Simulation summary

Hf₅VRu₄ intermetallic (P4/mmm), (110) surface, 6.8 Å thick film by GGA-PBEsol (remark: doubtful) → work function 4.42 eV
scandium phosphide (Sc₃P) (Pnma), (010) surface, 4.1 Å thick film by GGA-PBEsol → work function 3.18 eV
Fe₂Ir₅Ni₂ intermetallic, (001)-oriented film, thickness t ≈ 11 Å (ordered-cell indices) by vdW-DF-C09 (remark: not the ground state) → work function 4.93 eV
LaY₄Al₂ intermetallic, (112̄0)-oriented film, thickness t ≈ 8 Å (ordered-cell indices), Ga substitution at the outermost Al sites by r²SCAN → work function 3.38 eV
Sc₆Sb₅Te (010) (C2/m), 18.5 Å thick film by r²SCAN → work function 4.05 eV
Ni₃CuAl₂ intermetallic (Cmmm), (100) surface, 6.9 Å thick film by r²SCAN → work function 4.51 eV
Ti₂PtNiAl₂ intermetallic (P6̄m2), (112̄0) surface, 8.7 Å thick film by HISS → work function 4.80 eV
YGa₃ intermetallic (Pm3̄m), (111) surface, 14.6 Å thick film by r²SCAN → work function 4.04 eV
Fe₂RhAu intermetallic (I4/mmm), (100) surface, 5.7 Å thick film by r²SCAN → work function 4.72 eV
lanthanum gold aluminum silicide (La₃AuAl₃Si₂) (P6̄2m), (101̄0) surface, 12.5 Å thick film by r2SCAN+SOC → work function 2.41 eV
GeSi₈C (112̄0) (R3m), 5.6 Å thick film by GGA-PBEsol → work function 4.96 eV
Hf₂STe₃ (C2/m), two-dimensional crystal, 2-layer-thick film by LDA → work function 5.03 eV